Computed values

formula; space group; case; method; remark; result
Cs2Co3S4; C2/m; K substituting for Cs, 1 in 8; r2SCAN+rVV10; -; "total magnetization of the cell 36 μ_B; largest local spin magnetic moment μ_spin 2.498 μ_B"
MgCu₂SiS₃Se; #8; bromine-for-sulfur substitution (site 2 of 2), on 1 of 12 sublattice sites; DFT-PBEsol; -; "total magnetization of the cell 1 μ_B; largest local spin magnetic moment μ_spin 0.230 μ_B"
MnC2N2S2; P-1; neutral N-on-C antisite, 28-atom cell; r2SCAN+rVV10; -; "total magnetization of the cell 1 μ_B; largest local spin magnetic moment μ_spin 4.410 μ_B"
double perovskite MgLa₂GeO₆; -; chromium-for-germanium substitution, on 1 of 4 sublattice sites; r2SCAN+rVV10; -; "total magnetization of the cell 2 μ_B; largest local spin magnetic moment μ_spin 1.779 μ_B"
M'-yttrium tantalate; -; ruthenium-for-tantalum substitution, on 1 of 4 sublattice sites; PBEsol+SOC; -; "total magnetization of the cell 2.98 μ_B; largest local spin magnetic moment μ_spin 1.851 μ_B; largest single-atom μ_orb (magnitude) 0.046 μ_B"
InGaSe2; P3m1; Bi substituting for Se (site 4 of 4), 1 in 16; DFT (LDA); doubtful: the moment doesn't fit the electron count, so bands are partly filled on this k-mesh; "total magnetization of the cell 0.556 μ_B; largest local spin magnetic moment μ_spin 0.118 μ_B"
KRhSe2; R3m; Mn substituting for Rh, 14.3% Mn; BEEF-vdW; -; "total magnetization of the cell 4 μ_B; largest local spin magnetic moment μ_spin 3.864 μ_B"
AgInTe2; I-42d; Co substituting for Ag, 1 in 8; N12; -; "total magnetization of the cell 2.072 μ_B; largest local spin magnetic moment μ_spin 1.581 μ_B"
MgGd3AlS7; P63; neutral Al interstitial, 24-atom cell; DFT-PBEsol; -; "total magnetization of the cell 41 μ_B; largest local spin magnetic moment μ_spin 6.839 μ_B"
ZrGeSiN₄; #24; neutral nitrogen monovacancy (4-fold site), cell size N_atoms = 28; r2SCAN+D3(BJ)-ATM; -; "total magnetization of the cell 1 μ_B; largest local spin magnetic moment μ_spin 0.072 μ_B"
ZrO₂ (zirconia); #137; silver-for-zirconium substitution, x_Ag = 12.5%; DFT-r2SCAN; -; "total magnetization of the cell 0.999 μ_B; largest local spin magnetic moment μ_spin 0.282 μ_B"
SnBiSbTe₄; -; neutral tin-on-antimony antisite in a sheet, cell size N_atoms = 28; DFT-r2SCAN; -; "total magnetization of the cell 1 μ_B; largest local spin magnetic moment μ_spin 0.114 μ_B"
V₂O₅ (vanadium pentoxide); #43; nitrogen-for-oxygen substitution (site 1 of 3), x_N = 3.33%; MVS; -; "total magnetization of the cell 0.981 μ_B; largest local spin magnetic moment μ_spin 0.594 μ_B"
indium copper gallium oxide (InCu₃Ga₄O₈); #25; neutral oxygen monovacancy (site 2 of 4), cell size N_atoms = 32; DFT-PBEsol; doubtful; total magnetization of the cell 0.096 μ_B
monoclinic Y2O3; C2/m; Ta substituting for Y (site 2 of 3), 1 in 18; DFT-PBEsol; -; total magnetization of the cell 2 μ_B
WO₃ (tungsten trioxide); #129; platinum-for-tungsten substitution, on 1 of 8 sublattice sites; DFT-r2SCAN; doubtful: the moment doesn't fit the electron count, so bands are partly filled on this k-mesh; "total magnetization of the cell 1.778 μ_B; largest local spin magnetic moment μ_spin 0.661 μ_B"
rock salt uranium arsenide; -; neutral uranium monovacancy, cell size N_atoms = 32; DFT (LDA); doubtful; total magnetization of the cell 30.98 μ_B
AlN; F-43m; Ni substituting for Al, 1 in 27; TM; -; "total magnetization of the cell 3.003 μ_B; largest local spin magnetic moment μ_spin 1.711 μ_B"
Cu3TaS3Te; R3m; neutral Ta interstitial, 32-atom cell; DFT-PBEsol; -; "total magnetization of the cell 0.999 μ_B; largest local spin magnetic moment μ_spin 0.251 μ_B"
wolframite-type ScTaO4; P2/c; Lu substituting for Ta, 1 in 4; DFT-r2SCAN; -; "total magnetization of the cell 2 μ_B; largest local spin magnetic moment μ_spin 0.612 μ_B"
Cs4RhO4; I4/m; F substituting for O, 1 in 16; DFT-HSE06; "not the ground state; doubtful: two programs disagree under PBEsol"; total magnetization of the cell 9 μ_B
K2SO3; P-3m1; N substituting for O, 1 in 18; DFT-PBEsol; -; "total magnetization of the cell 1 μ_B; largest local spin magnetic moment μ_spin 0.224 μ_B"
Al₄CO₄ (aluminum tetraoxycarbide); #36; palladium-for-aluminum substitution (site 2 of 3), on 1 of 24 sublattice sites; mTASK; -; "total magnetization of the cell 0.998 μ_B; largest local spin magnetic moment μ_spin 0.580 μ_B"
Mg3Cd3Zn2O8; Amm2; neutral Zn vacancy, 32-atom cell; DFT-HSE06; -; total magnetization of the cell 2 μ_B